- LaI2, sheet: r²SCAN electronic density of states near the Fermi level (within about 0.2 eV) 0.376 states/eV per atom
- MgSiS₃, nanosheet: GGA-PBE electronic density of states near the Fermi level (within about 0.2 eV) 0.332 states/eV per atom
- InLiO (space group P4/mmm, No. 123), +1.6% (110) biaxial strain, out-of-plane dimension fixed: DFT-LDA electronic density of states near the Fermi level (within about 0.2 eV) 0.155 states/eV per atom, E_strained − E_unstrained 4.238 meV per atom, mean in-plane normal stress in the tension-positive convention 3.594 GPa
- Fe₂PtPd (space group Pmmm, No. 47): GGA-PBEsol electronic density of states near the Fermi level (within about 0.2 eV) 0.645 states/eV per atom, average Fermi velocity 4.468 10⁵ m/s, spin polarization P close to the Fermi level -44.76 %, maximum local spin moment 2.843 μB
- NbGeSb (space group P4/nmm, No. 129), +1.5% uniaxial strain parallel to [110]: GGA-PBEsol electronic density of states near the Fermi level (within about 0.2 eV) 0.281 states/eV per atom, E_strained − E_unstrained 3.324 meV per atom, σ_uniaxial (tensile > 0) 3.701 GPa
- HfCoIr₂Si₄ (space group Pm, No. 6), (001) plane strained biaxially by -3%: GGA-PBE electronic density of states near the Fermi level (within about 0.2 eV) 0.380 states/eV per atom
- NbTiSiGe (space group Pmmm, No. 47), constrained to the ZrTiSiGe lattice: GGA-PBE electronic density of states near the Fermi level (within about 0.2 eV) 0.676 states/eV per atom
- W₃Co₂Ni (space group P3̄m1, No. 164): vdW-DF-cx electronic density of states near the Fermi level (within about 0.2 eV) 0.953 states/eV per atom
- Y2MnCrO6 (space group P-6m2): r²SCAN electronic density of states near the Fermi level (within about 0.2 eV) 0.130 states/eV per atom, spin polarization P close to the Fermi level 100 %, maximum local spin moment 3.188 μB
- BaNi₂GeSn (space group I4mm, No. 107): AM05 electronic density of states near the Fermi level (within about 0.2 eV) 0.677 states/eV per atom
- Cu₃Sn (space group Pmmn, No. 59), at 9 gigapascals: DFT-LDA electronic density of states near the Fermi level (within about 0.2 eV) 0.261 states/eV per atom
- LiY3Pd2Zn2 (space group R-3m): GGA-PBE electronic density of states near the Fermi level (within about 0.2 eV) 1.049 states/eV per atom
- PtNi3GeSi3 (space group Pm), +1.5% biaxial strain in the (001) plane, other dimensions held: GGA-PBEsol electronic density of states near the Fermi level (within about 0.2 eV) 0.288 states/eV per atom, E_strained − E_unstrained 7.190 meV per atom, mean in-plane normal stress in the tension-positive convention 5.741 GPa
- WSi₂ (space group P6/mmm, No. 191): GGA-PBEsol (remark: doubtful) electronic density of states near the Fermi level (within about 0.2 eV) 0.424 states/eV per atom
- TiSi₃C₃Sn (space group P3m1, No. 156): GGA-PBEsol electronic density of states near the Fermi level (within about 0.2 eV) 0.360 states/eV per atom, spin polarization P close to the Fermi level 33.62 %, maximum local spin moment 0.168 μB
- Na2ScBiSb (space group P4/nmm), at 2 GPa: DFT-LDA electronic density of states near the Fermi level (within about 0.2 eV) 0.861 states/eV per atom